* Hf2FePd (P4/mmm): r2SCAN reflectance at 450 nm 48 %, reflectance at 550 nm 46 %, reflectance at 633 nm 50 %, reflectance at 650 nm 51 %
* SrRhPdGe2 (I-4m2): r2SCAN reflectance at 450 nm 39 %, reflectance at 550 nm 41 %, reflectance at 633 nm 50 %, reflectance at 650 nm 51 %
* BaCa3Ni (Pm-3m): r2SCAN reflectance at 450 nm 58 %, reflectance at 550 nm 46 %, reflectance at 633 nm 54 %, reflectance at 650 nm 55 %
* MgAl4 (Immm): r2SCAN reflectance at 450 nm 89 %, reflectance at 550 nm 88 %, reflectance at 633 nm 88 %, reflectance at 650 nm 87 %
* La3N2 (P-3m1): r²SCAN+rVV10 reflectance at 450 nm 22 %, reflectance at 550 nm 21 %, reflectance at 633 nm 38 %, reflectance at 650 nm 40 %
* tetragonal Co$_5$Si (#123): r2SCAN reflectance at 450 nm 53 %, reflectance at 550 nm 58 %, reflectance at 633 nm 59 %, reflectance at 650 nm 59 %
* orthorhombic Na$_3$Ba$_7$Pt$_2$ (#65): r2SCAN reflectance at 450 nm 28 %, reflectance at 550 nm 53 %, reflectance at 633 nm 63 %, reflectance at 650 nm 64 %
* BaNi4As2 (R-3m): r2SCAN reflectance at 450 nm 42 %, reflectance at 550 nm 45 %, reflectance at 633 nm 55 %, reflectance at 650 nm 56 %
* monoclinic AgZnAl$_4$ (#12): r2SCAN reflectance at 450 nm 81 %, reflectance at 550 nm 81 %, reflectance at 633 nm 81 %, reflectance at 650 nm 81 %
* orthorhombic ordered Sr$_{0.5}$Ca$_{0.5}$Si (#26): r2SCAN reflectance at 450 nm 36 %, reflectance at 550 nm 46 %, reflectance at 633 nm 42 %, reflectance at 650 nm 40 %
* rhombohedral Ba$_2$Rh$_3$Ge (#166): r2SCAN reflectance at 450 nm 46 %, reflectance at 550 nm 53 %, reflectance at 633 nm 56 %, reflectance at 650 nm 55 %
* MoPt2-type VNi$_2$: r2SCAN reflectance at 450 nm 68 %, reflectance at 550 nm 64 %, reflectance at 633 nm 59 %, reflectance at 650 nm 59 %
* CeIrAlH2 (P63/mmc): r2SCAN reflectance at 450 nm 26 %, reflectance at 550 nm 39 %, reflectance at 633 nm 46 %, reflectance at 650 nm 46 %
* Ti2W5 (R-3m): r2SCAN reflectance at 450 nm 52 %, reflectance at 550 nm 56 %, reflectance at 633 nm 58 %, reflectance at 650 nm 59 %
* trigonal HfNb$_3$Al$_2$C$_2$ (#156): r2SCAN reflectance at 450 nm 46 %, reflectance at 550 nm 44 %, reflectance at 633 nm 47 %, reflectance at 650 nm 48 %
* tetragonal Sc$_4$RhPd$_3$ (#123): r2SCAN reflectance at 450 nm 23 %, reflectance at 550 nm 43 %, reflectance at 633 nm 54 %, reflectance at 650 nm 56 %
* tetragonal Th$_2$Pd$_2$In (#127): r2SCAN reflectance at 450 nm 48 %, reflectance at 550 nm 54 %, reflectance at 633 nm 55 %, reflectance at 650 nm 55 %
* orthorhombic PdPt$_2$B (#74): r2SCAN reflectance at 450 nm 48 %, reflectance at 550 nm 56 %, reflectance at 633 nm 58 %, reflectance at 650 nm 58 %
* tetragonal La$_2$Ir$_4$ZnSn$_3$ (#115): r2SCAN reflectance at 450 nm 51 %, reflectance at 550 nm 52 %, reflectance at 633 nm 54 %, reflectance at 650 nm 54 %
* Ca3Ni2Zn9 (Immm): r2SCAN reflectance at 450 nm 61 %, reflectance at 550 nm 64 %, reflectance at 633 nm 65 %, reflectance at 650 nm 65 %
* orthorhombic La$_2$PdCuGe$_4$ (#38): r2SCAN reflectance at 450 nm 46 %, reflectance at 550 nm 52 %, reflectance at 633 nm 54 %, reflectance at 650 nm 54 %
* antiperovskite Sc$_3$SnC: r2SCAN reflectance at 450 nm 40 %, reflectance at 550 nm 46 %, reflectance at 633 nm 47 %, reflectance at 650 nm 47 %
* CoNiZnAl (P4mm): r2SCAN reflectance at 450 nm 47 %, reflectance at 550 nm 53 %, reflectance at 633 nm 59 %, reflectance at 650 nm 60 %
* Ca2NiSi3 (Fmmm): r2SCAN reflectance at 450 nm 35 %, reflectance at 550 nm 42 %, reflectance at 633 nm 43 %, reflectance at 650 nm 43 %